Calculated properties

second TS in the Ti-O bond-breaking reaction of the TiO2 model cluster Ti(OH)3-OTi(OH)3 with HF2⁻(aq), 2 further explicit waters, etchant at 1 mol/L, a path on which the metal first binds the new group; at this point: Ti-F forms; B3LYP-D4/C-PCM; interatomic distance r(Ti-O) for the bond to the departing group: 1.894 Å; modulus of the imaginary frequency ωi: 88 1/cm; internuclear distance of the nascent Ti–F bond: 2.459 Å; angle between the incoming and leaving groups at the reaction center: 88 deg
zinc-blende GaAs (F-43m), point defect Ta_Ga, charge +2, no free-carrier scattering, 1e20 defects/cm³; PBEsol (partly with r2SCAN force constants) + T-matrix and Boltzmann transport (remark: the same calculation in r2SCAN missed its lab check on dopants that give free carriers; the defect's scattering is probably a little low; from a small supercell, whose images affect the defect strongly); κL at 200 K: 23.2 W/(m·K); κL at 400 K: 13.8 W/(m·K); κL at 600 K: 9.91 W/(m·K)
indium gallium oxide (amorphous, 1 In per 2 Ga), Ga atom (with a share of the trapped electrons; neighbours O at 1.89, 1.91 and 2.04 Å; nearest metal In at 2.59 Å; 2.1 Å from the defect) at an O vacancy (charge 0; the missing O was bonded to 3 In and 1 Ga; nearest metals In at 1.7 Å, Ga at 2.1 Å, In at 2.3 Å, In at 2.4 Å and Ga at 3.0 Å); r2SCAN meta-GGA (remark: a learned potential made the glass); ns(defect) − ns(no defect) within the same atom's sphere: 0.15
oxygen vacancy near the GeO2/Ge(001) interface, 0.6 Å into the amorphous GeO2 from interface 1, total charge 0, reaction: among the atoms of Ge-Ge + NH3, a step that breaks N-H and forms Ge-H; HSE06 hybrid DFT (remark: one path at one site in one model; an end point may not be fully relaxed; the path dips below its start; not checked against measurements); total-energy change from initial to final state: 0.03 eV